interstitial O at the Σ3 (111)[1-10] symmetric tilt grain boundary in CsCl-type NiAl, 7.04 solute atoms per nm² / r2SCAN + Landauer transport (remark: this method missed its lab check on pure metals' clean boundaries; may not be converged) / segregation-induced change in GB specific resistance 0.231 fΩ m² / specific resistance 0.931 fΩ m² / average probability of electron reflection 50.1 % / Landauer–Büttiker conductance per unit area 0.5382 ×10¹⁵ S/m²
Ti in the core of the Σ13 (510)[001] STGB in FCC Cu, substituting for Cu, 3.07 solute atoms per nm² / r2SCAN + Landauer transport (remark: this method missed its lab check on pure metals' clean boundaries; may not be converged) / segregation-induced change in GB specific resistance 0.219 fΩ m² / specific resistance 0.331 fΩ m² / average probability of electron reflection 27.2 % / Landauer–Büttiker conductance per unit area 0.8224 ×10¹⁵ S/m²
interstitial O at the asymmetric 53° grain boundary (12 -10 -2 3)/(-4 -6 10 13) in hcp Ru, site ranked 118 of 161 from the most stable by a learned potential, 0.77 solute atoms per nm² / r2SCAN + Landauer transport (remark: this method missed its lab check on pure metals' clean boundaries) / segregation-induced change in GB specific resistance 0.058 fΩ m² / specific resistance 0.845 fΩ m² / mean reflection probability, electrons incident from (12 -10 -2 3) grain 53.8 % / mean reflection probability, electrons incident from (-4 -6 10 13) grain 60.7 % / Landauer–Büttiker conductance per unit area 0.6775 ×10¹⁵ S/m²
Cl at the Σ13 (431) symmetric tilt boundary with a [-111] tilt axis in bcc molybdenum, interstitial, 3.95 solute atoms per nm² / LAK + Landauer transport (remark: the same calculation in r2SCAN missed its lab check on pure metals' clean boundaries; may not be converged) / segregation-induced change in GB specific resistance 0.317 fΩ m² / specific resistance 1.18 fΩ m² / average probability of electron reflection 57.3 % / Landauer–Büttiker conductance per unit area 0.4859 ×10¹⁵ S/m²
titanium incorporated on the ruthenium sublattice at the Σ5 (310) symmetric tilt grain boundary about [001] in CsCl-type RuAl, 3.55 solute atoms per nm² / r2SCAN + Landauer transport (remark: this method missed its lab check on pure metals' clean boundaries; may not be converged) / segregation-induced change in GB specific resistance 0.3 fΩ m² / specific resistance 2.70 fΩ m² / average probability of electron reflection 77.9 % / Landauer–Büttiker conductance per unit area 0.2889 ×10¹⁵ S/m²